Computed values

[PET-OMAD-S (machine-learned potential)] Ba2CaS3 in P-3m1, trigonal: isotropic shear modulus μ (Hill approximation) = 27.70 GPa, VRH-averaged elastic modulus E = 69.73 GPa, C11 = 79.56 GPa, C12 = 28.36 GPa, C13 = 34.33 GPa, C33 = 80.95 GPa
[PET-OMat-S (machine-learned potential)] IrCoNi2Al4 in I4mm, tetragonal: isotropic shear modulus μ (Hill approximation) = 67.70 GPa, VRH-averaged elastic modulus E = 179.9 GPa, C11 = 289.1 GPa, C12 = 69.92 GPa, C13 = 162.6 GPa, C33 = 202.5 GPa
[MACE-MPA-0 (machine-learned potential)] Pd3NiSn2Sb6 in R-3, rhombohedral: isotropic shear modulus μ (Hill approximation) = 20.31 GPa, VRH-averaged elastic modulus E = 56.07 GPa, C11 = 100.8 GPa, C12 = 63.48 GPa, C13 = 65.90 GPa, C33 = 113.9 GPa
[MACE-MPA-0 (machine-learned potential)] CoInGe in P4/nmm, tetragonal: isotropic shear modulus μ (Hill approximation) = 26.12 GPa, VRH-averaged elastic modulus E = 69.92 GPa, C11 = 122.2 GPa, C12 = 54.36 GPa, C13 = 44.21 GPa, C33 = 120.3 GPa